DFT results

Mn2PCl (space group P4mm) by LDA => max. atomic spin moment m_s 2.559 μ_B